Calculated properties

Formula & Symmetry & Case & Functional & Result \\
\hline
ordered Na0.5Li0.5TaO2 & P-3m1 & biaxially strained by -0.8% in the (0001) plane & DFT-PBE & a-axis lattice constant 2.918 angstrom; c-axis lattice parameter 11.20 angstrom \\
PtCoGeSi & P2_1 & - & DFT-PBEsol & a-axis lattice constant 4.484 angstrom; lattice parameter b 4.441 angstrom; c-axis lattice parameter 5.504 angstrom; mass per unit volume 10.78 g/cm^3; average nearest-neighbor distance ⟨dNN⟩ 2.353 angstrom; ∠(a, c) of the conventional cell 94.61 deg \\
AlNb2C MAX phase & P6_3/mmc & Ga substituting for Al (Ga_Al), 1-in-8 replacement & DFT-r2SCAN & a-axis lattice constant 3.106 angstrom; c-axis lattice parameter 13.90 angstrom; ⟨d⟩ from the doped site to its 12 NNs 2.981 angstrom; change in average atomic volume -0.072 % \\
InGa2Al3As6 & Pm & - & DFT-PBEsol & a-axis lattice constant 7.037 angstrom; lattice parameter b 4.059 angstrom; c-axis lattice parameter 9.942 angstrom \\
ordered W0.5Mo0.5Si2 & P2_1/m & - & DFT-r2SCAN & a-axis lattice constant 4.517 angstrom; lattice parameter b 4.539 angstrom; c-axis lattice parameter 7.847 angstrom; ∠(a, c) of the conventional cell 90.30 deg \\
InAlPSb & R3m & S substituting for Sb, 1 in 7 & DFT-PBE & a-axis lattice constant 4.227 angstrom; c-axis lattice parameter 21.27 angstrom; ⟨d⟩ from the doped site to its 4 NNs 2.588 angstrom; change in average atomic volume -2.143 % \\
SnGe5 & P3m1 & In substituting for Sn (In_Sn), 1-in-4 replacement & DFT-PBE & a-axis lattice constant 4.170 angstrom; c-axis lattice parameter 10.31 angstrom; ⟨d⟩ from the doped site to its 4 NNs 2.616 angstrom; change in average atomic volume -0.271 % \\
W2SSe3 & P3m1 & Br substituting for Se (site 3 of 3), 16.7% Br & PBE+D3(BJ) & a-axis lattice constant 3.231 angstrom; c-axis lattice parameter 12.85 angstrom; ⟨d⟩ from the doped site to its 3 NNs 2.706 angstrom; change in average atomic volume 1.042 % \\